First-principles data

1. YNiO3 (P1): r²SCAN largest atomic moment 0.88 μB, magnetisation 0.06 T, lead of parallel spins over the best other order -17.2 meV per magnetic atom; vs expt.: YNiO3 (monoclinic perovskite, P21/c): ordered moment 0.7 μB (for Ni, Ni4+ site of charge-disproportionated structure)
2. CoCrErSi₂ (P4/nmm): GGA-PBEsol (remark: 4f moments left out) largest atomic moment 1.46 μB, magnetisation 0.00 T, size of the spin polarisation at Fermi level 0.00 %, lead of parallel spins over the best other order -58 meV per magnetic atom
3. TiGeO2 (Pmma): r2SCAN+U (remark: the magnetic order is undecided) largest atomic moment 0.17 μB, magnetisation 0.00 T, size of the spin polarisation at Fermi level 0.00 %, lead of parallel spins over the best other order 0.0 meV per magnetic atom
4. Mn₂CoBiO₆ (C222₁): r2SCAN+U+rVV10 (remark: the magnetic order is undecided) largest atomic moment 3.34 μB, magnetisation 0.61 T, lead of parallel spins over the best other order -25 meV per magnetic atom
5. IrPt₂CoTe₆ (R3m): r2SCAN+rVV10 (remark: the magnetic order is undecided) largest atomic moment 1.30 μB, magnetisation 0.00 T, size of the spin polarisation at Fermi level 0.00 %, lead of parallel spins over the best other order 0.0 meV per magnetic atom
6. Mn₅Si₃C (P6₃/mcm): r²SCAN largest atomic moment 2.56 μB, magnetisation 1.38 T, size of the spin polarisation at Fermi level 44 %, lead of parallel spins over the best other order 48 meV per magnetic atom
7. Sn₂Cr₂S₅ (P2/c): HSE06+D3 largest atomic moment 2.80 μB, magnetisation 0.00 T, lead of parallel spins over the best other order -2 meV per magnetic atom
8. GaRu₃Mn₃Ge (P6̄m2): r²SCAN largest atomic moment 3.64 μB, magnetisation 0.00 T, size of the spin polarisation at Fermi level 0.00 %, lead of parallel spins over the best other order -129.3 meV per magnetic atom